Calculated properties

cubic TiC (space group Fm-3m), vacancy-mediated migration of cadmium, on C's site, paired with a vacancy of C | RPBE on r²SCAN geometries (remark: the same calculation in r2SCAN missed its lab check) | Q at fixed vacancy concentration 2.79 eV
gas-phase dissociative electron attachment e⁻ + Mg(NHMe)(NEtMe) → Mg(NEtMe) + NHMe⁻ | ωB97M-V//ωB97X-D3(BJ) (remark: not checked against measurements) | thermochemical reaction threshold ΔE(0 K) 2.87 eV
tetragonal Al3Ti (space group I4/mmm), unsupported Ø 1.06 nm nanowire with [001] axial orientation, made, D022 structure, 48 atoms per repeat, as Al36Ti12 | PBEsol on rescaled r²SCAN geometries (remark: partly reconstructed from the ideal cut; functionals differ widely on its moments) | density of states at the Fermi level 0.575 states/(eV atom)
a-In–Ga–Zn–O with cation ratio In:Ga:Zn = 1:3:6, O atom (bonded to 1 Ga and 2 Zn at 1.85 to 1.96 Å), defect-free, quenched sample 7 | r²SCAN (remark: such values missed their lab check; a learned potential made the glass) | ¹⁷O C_Q 5.44 MHz | electric field gradient asymmetry parameter 0.22
P at the Σ = 9 (114)[1-10] symmetric tilt grain boundary in fcc Cu, 0.92 solute atoms per nm² | r²SCAN (remark: this method missed its lab check; a lower structure may exist) | minimum segregation energy over all sites, relative to the most stable bulk Cu site (negative if bound) -0.38 eV
reaction N2H4* → 2 NH2* on Rh(211) precovered with 1.7 (MeCp) per nm², 1.78 nm² cell | rev-vdW-DF2 (remark: this method missed its lab check on clean surfaces' barriers; the layer has a lower arrangement that the search missed; any barrier to entering the layer is left out) | transition-state energy relative to the gas-phase reactant -1.08 eV
amorphous SiO2 terminated with free OH groups at 1.4 per nm², etch step (*O)2SiF2 + HCl(g) → (*O)SiClF2 + *OH (HCl breaking the Si-O back bond; once the site has reacted with 1 HF), at the Si that starts bonded to F at 1.58, F at 1.58, O at 1.59 and O at 1.61 Å, whose 1.59 Å bond breaks, 1.45 nm² cell | RPBE//r²SCAN+rVV10 (remark: not checked against measurements; one patch of a glass that a learned potential made; one site of one small amorphous model; the surface is metastable, as it has a lower form) | energy of adsorption before reaction (negative = favourable) 0.22 eV | ΔE (separated reactants → product) 0.93 eV | energy of reaction from isolated reactants to product at the most favorable site sampled -0.32 eV
theta-Al2O3, magnesium dopant on an aluminum site paired with an aluminum vacancy defect (Mg_Al–Vac_Al), charge -1, spin 3/2, on the Al site with 4 O at a mean 1.77 Å and the Al site with 6 O at a mean 1.93 Å, about Cs symmetry, nucleus: Al with 6 O at 1.80 to 1.99 Å, part of the defect, 6.25 Å from the atom with the most spin | r²SCAN on HSE06 geometries (remark: the ground state is unsure; the isotropic part lacks core polarization) | ²⁷Al isotropic hyperfine coupling constant -5.34 MHz | ²⁷Al anisotropic hyperfine constant b (A∥ = a + 2b) 0.22 MHz
loss of one O atom from adsorbed CCCHCHCO to the Ir(100) surface, leaving CCHCHCC* and O* | harmonic transition-state theory on optB88-vdW//rev-vdW-DF2 (remark: the same calculation in rev-vdW-DF2 missed its lab check on barriers) | log10 of the forward rate constant in s⁻¹ at 200 °C 3.8 | log10 of the forward rate constant in s⁻¹ at 300 °C 5.3 | log10 of the forward rate constant in s⁻¹ at 400 °C 6.3 | log10(k_rev/s⁻¹) at 300 °C, per site at unit coverages 7.7
a-GaZnO (Ga:Zn = 1:1), O atom (bonded to 1 Ga and 2 Zn; 2.83 Å from the defect) at interstitial H (charge -1; as H on metal; nearest metals Zn at 1.6 Å, Zn at 1.8 Å, Ga at 3.1 Å, Ga at 3.1 Å and Zn at 3.3 Å) | r²SCAN (remark: such values missed their lab check; a learned potential made the glass; usually not the lowest form at this charge) | ¹⁷O C_Q 4.50 MHz | electric field gradient asymmetry parameter 0.48
β-Ga2O3, potassium dopant on a gallium site (K_Ga), charge -1, spin 1/2, on the Ga site with 6 O at a mean 2.00 Å, about C1 symmetry, nucleus: Ga with 6 O at 1.95 to 2.08 Å, 2.08 Å from the atom with the most spin | DD-PBE0 on HSE06 geometries (remark: this charge is never the stable one) | nuclear quadrupole coupling constant (NQCC) of gallium-69 -19.3 MHz | spin-up minus spin-down electron count in the atom's Voronoi cell -0.005 electrons
Al0.25Ga0.75N/GaN(0001) with the Al0.25Ga0.75N coherently strained to the substrate, N atom (bonded to 4 Ga at 1.93 to 1.97 Å; 3.2 Å from the defect's centre; 6.2 Å into the GaN from the interface at the N face (000-1) of GaN) at an N vacancy (charge +1; 6.2 Å into the GaN from the interface at the N face (000-1) of GaN) in a stack | r²SCAN ΔSCF on HSE06 geometries (remark: atoms' shifts narrowly missed their lab check; one small model of the interface; the alloy is an ordered stand-in) | N 1s binding energy minus its average over interior sites of the GaN without the defect 0.38 eV
hexagonal InP (space group P6_3mc), wurtzite structure, in shear on (0001) along [1-100], other stresses relaxed | r²SCAN | initial shear modulus 28.3 GPa
Si2H6* → SiH3SiH2* + H* on tetragonal MoSi2(112), Si-terminated, 9.7 CO nm⁻² precoverage, 1.24 nm² cell | harmonic transition-state theory on r²SCAN+rVV10//rev-vdW-DF2 (remark: the same calculation in rev-vdW-DF2 missed its lab check on clean surfaces' barriers; the layer has a lower arrangement that the search missed; the surface itself rearranges; the layer rearranges into a higher form than its reference, and a lower one may exist; may include a further rebuilding of the surface; a lower path may have been missed; any barrier to entering the layer is left out) | common logarithm of the reaction probability per surface collision from the gas phase at 300 °C, layer blocking not included -24.4
an intermediate of the gas-phase ligand exchange NbHF4 + BH3 → NbH2F3 + BH2F, singlet, with both the old and the new bonds | r²SCAN-D4//ωB97X-D3(BJ) (remark: not checked against measurements) | enthalpy minus the summed enthalpies of the isolated reactants, all at 298 K -76.2 kJ/mol
a-In–Ga–Zn–O with cation ratio In:Ga:Zn = 5:1:6, O vacancy holding one H (charge 0; as H on metal; the missing O was bonded to 2 In and 2 Zn; nearest metals Zn at 1.9 Å, In at 2.0 Å, In at 2.0 Å, Zn at 2.3 Å and Zn at 3.1 Å) | LAK on r²SCAN geometries (remark: not checked against measurements; a learned potential made the glass; it may ionize in a larger cell; this form is never the stable one in HSE06) | rms width of the whole ESR spectrum from In, Ga and H hyperfine coupling 253.4 mT | standard deviation σ of the entire In, Ga and H hyperfine pattern in ESR after removing the nucleus with the largest contribution 30.3 mT | unpaired-spin participation ratio relative to the cell size (about 160 atoms) 0.063
a free-standing (101) film of 6 cation layers cut from tetragonal (P42/nmc) Hf0.5Zr0.5O2, indexed on a 3.6 × 3.6 × 5.2 Å cell, Hf and Zr in alternate planes, bare, doped with 1 N for O and 1 F for O per 45 Å² cell, dopants in the second cation layer | r²SCAN+rVV10 (remark: not checked against measurements; the doped film is only metastable; the k-mesh can miss a band edge) | vacuum level on the side nearer the dopants minus the valence band edge energy 6.32 eV | IP (far surface) 7.15 eV | EEA at the dopant-side face 2.42 eV | χ (surface far from the dopants) 3.26 eV | calculated band gap (counting any surface states) 3.90 eV
rutile SnO2, clean (110) surface, ordered monolayer of the amine C10H6F17N (R-NH2 → RNH2*, R = 1H,1H,2H,2H-perfluorodecyl), 2.33 molecules per nm², 1 per cell | rev-vdW-DF2 (remark: this kind of calculation missed its lab check; sensitive to the slab's thickness; such changes were mostly too negative) | ΔWF upon coating (vacuum-level offset, band bending not included) -1.42 eV
the reaction SiH3CH3* → CH3* + SiH3* on Ni/Si-terminated NiSi(111) precovered with 1.9 (Cp) per nm², 1.54 nm² cell | harmonic transition-state theory on rev-vdW-DF2 (remark: this method missed its lab check on clean surfaces' barriers; an adsorbed state may be short-lived; only an estimate, as no saddle converged) | log10 of the forward rate constant in s⁻¹ at 200 °C 0.5 | log10 of the forward rate constant in s⁻¹ at 300 °C 2.2 | log10 of the forward rate constant in s⁻¹ at 400 °C 3.4
a-In–Ga–Zn–O with cation ratio In:Ga:Zn = 2:3:1, Ga atom (bonded to 4 O; 3.48 Å from the defect) at an O vacancy (charge 0; the missing O was bonded to 1 In and 2 Ga; nearest metals Ga at 1.6 Å, Ga at 1.6 Å, In at 2.3 Å, Ga at 3.5 Å and Ga at 3.8 Å) | r²SCAN (remark: such values missed their lab check; a learned potential made the glass) | C_Q(⁷¹Ga) 9.4 MHz | electric field gradient asymmetry parameter 0.41
one In atom on free-standing pristine monolayer 1H-WSe2, at 2% biaxial tension | rev-vdW-DF2 on r²SCAN+rVV10 geometries (remark: not checked against measurements) | barrier to cross the sheet from its landing position 4.60 eV
cubic BAs (space group F-43m), Si on As's site next to interstitial H, charge 0, Cs symmetry, local vibrational mode: the 5th highest of 9, mostly of atoms other than the defect's H and Si | r²SCAN (remark: may lie within the host's longitudinal optical band) | mode KE fraction on one B (2.00 Å from defect Si) 0.35 | mode KE fraction on one B at 1.98 Å from defect Si (higher of 2 values) 0.13 | kinetic energy fraction of the mode localized on the smaller contributor of the 2 B neighbors at 1.98 Å from the defect Si 0.12
a-Si3N4 (NH2 areal density = 4.3 nm⁻², NH areal density = 4.3 nm⁻²), etch step (*N)SiF3 + HF(g) + NH3(g) → *NH + NH3(g) + SiF4(g) (HF breaking the last Si-N back bond, with NH3 as the proton's relay; once the site has reacted with 2 HF), at the Si that starts bonded to F at 1.57, F at 1.58, F at 1.59 and N at 1.68 Å, whose 1.68 Å bond breaks, 1.16 nm² cell | r²SCAN+rVV10 (remark: its edge-sharing tetrahedra may be unusually reactive; one patch of a glass that a learned potential made; one site of one small amorphous model; the reference surface relaxed to a lower form; the surface is metastable, as it has a lower form) | r(N–H) (newly formed bond, product) 1.03 Å
monoclinic HfO2, barium dopant on a hafnium site paired with a titanium dopant on a hafnium site (Ba_Hf–Ti_Hf), charge -1, spin 1/2, about C1 symmetry, nucleus: Hf with 7 O at 2.01 to 2.32 Å, 2.11 Å from the atom with the most spin | DD-PBE0 on HSE06 geometries (remark: this charge is never the stable one; the isotropic part lacks core polarization) | isotropic hyperfine coupling constant of ¹⁷⁷Hf -13.6 MHz | axial part (A∥ − A_iso)/2 of the ¹⁷⁷Hf hyperfine tensor -0.49 MHz